* BaZnGa in Pnma, neutral gallium vacancy defect, 24-atom supercell: r2SCAN+D4 density of states within about 0.4 eV of the Fermi energy 0.546 states/eV per atom